Within LDA, orthorhombic CuBiSCl₂ (Cmcm) (uniaxial ε_[100] = +2%, ε_⊥ = 0) is found to have a strain energy per atom of 1.983 meV atom⁻¹ and a uniaxial stress (tension positive) of 1.539 GPa. Within LDA, rhombohedral BiSb₃Te₆ (R3m) ((0001) biaxial strain, ε = -1%) is found to have a strain energy per atom of 1.473 meV atom⁻¹ and an avg. in-plane stress (+ = tension) of -0.762 GPa. YSc2In3N6 (Cm) (-2.4% biaxial strain in the (001) plane) was studied in MACE-MPA-0 (machine-learned potential), where its strain energy per atom equals 13.10 meV atom⁻¹ and its avg. in-plane stress (+ = tension) equals -7.094 GPa. tetragonal Mg₂HgSeTe₂ (I4̄m2) (biaxially strained by +3.6% in the (001) plane, cell otherwise fixed) was studied in PBE, where its strain energy per atom equals 20.03 meV atom⁻¹ and its avg. in-plane stress (+ = tension) equals 2.578 GPa. Within PBEsol, rhombohedral InAlO₃ (R3) ((0001) biaxial strain, ε = -1.5%) is found to have a strain energy per atom of 6.703 meV atom⁻¹ and an avg. in-plane stress (+ = tension) of -6.321 GPa. Within PBEsol, monoclinic GaAlN₂ (Pm) (biaxially strained by +1.5% in the (100) plane, cell otherwise fixed) is found to have a strain energy per atom of 7.609 meV atom⁻¹ and an avg. in-plane stress (+ = tension) of 8.994 GPa. Within Stillinger-Weber (force field), trigonal CdZn₂S₃ (P3m1) (-1.5% strain applied along the [112̄0] axis) is found to have a strain energy per atom of 1.458 meV atom⁻¹ and a uniaxial stress (tension positive) of -1.382 GPa. Within PBE, trigonal HfZrNbN₃ (P3m1) (+1.5% strain applied along the [0001] axis) (remark: doubtful) is found to have a strain energy per atom of 2.261 meV atom⁻¹. HgZnSe2 (R3m) (-1% biaxial strain in the (0001) plane) was studied in PET-OMat-S (machine-learned potential), where its strain energy per atom equals 1.504 meV atom⁻¹ and its avg. in-plane stress (+ = tension) equals -0.893 GPa. Within PET-OMAD-S (machine-learned potential), orthorhombic W₃Al (Immm) (+1.2% strain applied along the [001] axis) is found to have a strain energy per atom of 1.520 meV atom⁻¹ and a uniaxial stress (tension positive) of 2.669 GPa. tetragonal HfTiZr₂O₈ (I4̄2m) (biaxially strained by +2.25% in the (001) plane, cell otherwise fixed) was studied in PET-OMat-S (machine-learned potential), where its strain energy per atom equals 18.05 meV atom⁻¹ and its avg. in-plane stress (+ = tension) equals 10.93 GPa. B4 zinc monoxide (-1% strain applied along the [0001] axis) was studied in PET-OMAD-S (machine-learned potential), where its strain energy per atom equals 0.589 meV atom⁻¹ and its uniaxial stress (tension positive) equals -1.514 GPa. orthorhombic Ag₇In₅ (Imm2) (+2.4% strain applied along the [100] axis) was studied in PBEsol (remark: doubtful), where its strain energy per atom equals 2.203 meV atom⁻¹. Within rev-vdW-DF2, monoclinic W₂Se₃S (Cm) ((001) biaxial strain, ε = +1.6%) is found to have a strain energy per atom of 6.801 meV atom⁻¹ and an avg. in-plane stress (+ = tension) of 3.550 GPa. Within LDA, monoclinic Ge₄S₃Se₅ (C2) ((001) biaxial strain, ε = -1%) is found to have a strain energy per atom of 1.192 meV atom⁻¹ and an avg. in-plane stress (+ = tension) of -0.749 GPa. Within LDA, rhombohedral In₃AlO₆ (R3) ((0001) biaxial strain, ε = -1.6%) (remark: doubtful) is found to have a strain energy per atom of 7.564 meV atom⁻¹.